Calculated properties

- VNb2TaO10 [Amm2, no. 38]: CHGNet 0.3.0 (machine-learned potential) mean atomic volume 17.3 A^3/atom
- Al5Ni2 [I4/mmm, no. 139]: r2SCAN+rVV10 electronic density of states near the Fermi level (within about 0.2 eV) 0.309 states/eV per atom
- cubic hafnium oxide, P = 8 GPa: HSE06 calculated minimum vertical band gap 5.516 eV; vs experiment: HfO2 (phase not stated) at ambient pressure: smallest direct gap = 5.9 eV
- LaAsTe [Pnma, no. 62], +1.2% (001) biaxial strain: r²SCAN energy difference ΔE with respect to the unstrained lattice 3.077 meV atom⁻¹, mean biaxial stress (tension positive) 1.433 GPa
- Al3Ta3C5 [P63/mmc, no. 194]: SevenNet-0 (machine-learned potential) modulus of rigidity (Hill average) 98.11 GPa, Young's modulus E in the Hill approximation 254.5 GPa, elastic stiffness coefficient c11 367.1 GPa, elastic stiffness coefficient c12 176.4 GPa, elastic stiffness coefficient c13 132.5 GPa, elastic stiffness coefficient c33 289.2 GPa
- CoFeMn [P3m1, no. 156], +1.6% uniaxial deformation along [11-20]: PBEsol (remark: doubtful) net magnetic moment μ 0.09 μB/atom
- Cd6SSe5 [Cm, no. 8]: Stillinger-Weber (force field) mean atomic volume 27.2 A^3/atom
- BiAs5Se2Te7, two-dimensional structure: PBEsol calculated electronic band gap 0.49 eV
- InAl3O6 [Cm]: LDA CBM effective mass 0.34 m_e
- Al3AsSb2 [Imm2, no. 44], +1.6% (001) biaxial strain: PET-OMat-S (machine-learned potential) (remark: without LO-TO splitting) highest phonon wavenumber at q = 0 (without LO–TO splitting) 326 cm-1
- vanadium aluminum carbide MAX phase: r²SCAN mean atomic volume 11.8 A^3/atom
- PtFe2Co [P4/mmm, no. 123]: PBE (remark: not the ground state) net magnetic moment μ 0.00 μB/atom